monoclinic HfO₂, complex of a H interstitial and Hf-site Nb, charge 0, atom: Nb with 1 H at 1.70 Å and 7 O at 1.96 to 2.29 Å, part of the defect
functional: r2SCAN ΔSCF
remark: such values missed their lab check, which had only other elements
Nb 3d binding energy minus that of niobium substituting for hafnium in charge state +1: -1.28 eV
initial-state contribution to the Nb 3d core-level shift relative to substitutional Nb on the Hf site in charge state +1: -1.22 eV
final-state contribution to the Nb 3d core-level shift relative to Nb on the Hf site in charge state +1: -0.06 eV